- NaAu<sub>3</sub>Al<sub>4</sub> (P4/mmm): r²SCAN ρ 7.74 g cm⁻³, energy above the lowest-energy combination of other phases 51 meV atom⁻¹, cohesive energy E<sub>c</sub> 3.61 eV/atom, N(E<sub>F</sub>) 0.38 per eV per atom
- SrNbVO<sub>6</sub> (P-1): r²SCAN ρ 4.32 g cm⁻³, energy above the lowest-energy combination of other phases 40 meV atom⁻¹, cohesive energy E<sub>c</sub> 6.27 eV/atom
- Cr<sub>5</sub>B<sub>2</sub> (C2/c): r²SCAN ρ 6.68 g cm⁻³, energy above the lowest-energy combination of other phases 225 meV atom⁻¹, cohesive energy E<sub>c</sub> 4.28 eV/atom, N(E<sub>F</sub>) 0.54 per eV per atom
- NiFe2Cl6 (C2): r2SCAN+U+rVV10 ρ 3.36 g cm⁻³, energy above the lowest-energy combination of other phases 2 meV atom⁻¹
- Ru6Si (P21/m): r²SCAN ρ 11.34 g cm⁻³, energy above the lowest-energy combination of other phases 46 meV atom⁻¹, cohesive energy E<sub>c</sub> 6.21 eV/atom, N(E<sub>F</sub>) 0.68 per eV per atom
- La<sub>3</sub>CuO<sub>5</sub> (P3m1): r²SCAN ρ 5.98 g cm⁻³, energy above the lowest-energy combination of other phases 36 meV atom⁻¹, cohesive energy E<sub>c</sub> 6.45 eV/atom, N(E<sub>F</sub>) 0.13 per eV per atom
- Fe<sub>3</sub>RuAl<sub>8</sub> (P4<sub>2</sub>/mnm): PBEsol ρ 5.24 g cm⁻³, energy above the lowest-energy combination of other phases 17 meV atom⁻¹, N(E<sub>F</sub>) 0.10 per eV per atom
- Bi3NbO5 (Pmn21): r2SCAN+rVV10 ρ 8.51 g cm⁻³, energy above the lowest-energy combination of other phases 77 meV atom⁻¹, cohesive energy E<sub>c</sub> 4.93 eV/atom, N(E<sub>F</sub>) 0.10 per eV per atom
- Ni<sub>2</sub>Rh<sub>2</sub>O<sub>5</sub> (P1): r2SCAN+U ρ 7.42 g cm⁻³, energy above the lowest-energy combination of other phases 41 meV atom⁻¹
- CsTe<sub>3</sub>I (C2): r²SCAN ρ 4.91 g cm⁻³, energy above the lowest-energy combination of other phases 14 meV atom⁻¹, cohesive energy E<sub>c</sub> 2.45 eV/atom
- FeBrCl<sub>2</sub> (C2/c): r2SCAN+U+rVV10 ρ 3.23 g cm⁻³, energy above the lowest-energy combination of other phases 69 meV atom⁻¹
- rock-salt ScAs (Fm-3m), no spin: r²SCAN ρ 4.85 g cm⁻³, cohesive energy E<sub>c</sub> 5.03 eV/atom, N(E<sub>F</sub>) 0.107 per eV per atom [measured: ScAs (Fm-3m): cohesive energy = 227 kcal/mol, or 4.92 eV per atom (six-coordinate structure)]
- Mn<sub>2</sub>TaAl (Fm-3m): PBEsol ρ 10.14 g cm⁻³, energy above the lowest-energy combination of other phases -10 meV atom⁻¹, N(E<sub>F</sub>) 0.75 per eV per atom
- BaC<sub>8</sub> (Cmmm), spin-paired calculation: r²SCAN ρ 3.47 g cm⁻³, cohesive energy E<sub>c</sub> 7.09 eV/atom, N(E<sub>F</sub>) 0.199 per eV per atom
- Ag<sub>3</sub>Ge<sub>2</sub> (C2/m): r²SCAN ρ 7.67 g cm⁻³, energy above the lowest-energy combination of other phases 142 meV atom⁻¹, cohesive energy E<sub>c</sub> 3.13 eV/atom, N(E<sub>F</sub>) 0.23 per eV per atom
- LiScGeS<sub>4</sub> (Cmcm): r2SCAN+rVV10 ρ 2.93 g cm⁻³, energy above the lowest-energy combination of other phases 91 meV atom⁻¹, cohesive energy E<sub>c</sub> 4.41 eV/atom
- YHf3N3 (R-3m): r²SCAN ρ 11.28 g cm⁻³, energy above the lowest-energy combination of other phases 9 meV atom⁻¹, cohesive energy E<sub>c</sub> 7.07 eV/atom, N(E<sub>F</sub>) 0.38 per eV per atom
- Ni<sub>4</sub>Co<sub>3</sub>V<sub>9</sub>B<sub>18</sub>N<sub>18</sub>Cl<sub>32</sub> (P3m1): r2SCAN+rVV10 ρ 2.92 g cm⁻³, energy above the lowest-energy combination of other phases 28 meV atom⁻¹, cohesive energy E<sub>c</sub> 5.24 eV/atom
- Sc<sub>2</sub>GaTiO<sub>5</sub> (Cm): r2SCAN+U ρ 3.99 g cm⁻³, energy above the lowest-energy combination of other phases 73 meV atom⁻¹, N(E<sub>F</sub>) 0.05 per eV per atom
- TiMnCo<sub>4</sub>Ge<sub>2</sub> (I4<sub>1</sub>/amd): r²SCAN ρ 8.45 g cm⁻³, energy above the lowest-energy combination of other phases -5 meV atom⁻¹, cohesive energy E<sub>c</sub> 4.71 eV/atom, N(E<sub>F</sub>) 0.14 per eV per atom
- Ti<sub>2</sub>Fe<sub>4</sub>GeSb (P4/mmm): r²SCAN ρ 8.09 g cm⁻³, energy above the lowest-energy combination of other phases 147 meV atom⁻¹, cohesive energy E<sub>c</sub> 4.49 eV/atom, N(E<sub>F</sub>) 0.48 per eV per atom
- CsScO<sub>2</sub> (I-42d): r²SCAN ρ 4.21 g cm⁻³, energy above the lowest-energy combination of other phases -19 meV atom⁻¹, cohesive energy E<sub>c</sub> 5.51 eV/atom
- Mn<sub>2</sub>Co<sub>3</sub> (R-3m): r²SCAN ρ 7.97 g cm⁻³, energy above the lowest-energy combination of other phases 45 meV atom⁻¹, cohesive energy E<sub>c</sub> 4.25 eV/atom, N(E<sub>F</sub>) 0.41 per eV per atom
- Mn2TiAl (Fm-3m): r²SCAN ρ 5.72 g cm⁻³, energy above the lowest-energy combination of other phases -6 meV atom⁻¹, cohesive energy E<sub>c</sub> 3.98 eV/atom, N(E<sub>F</sub>) 0.47 per eV per atom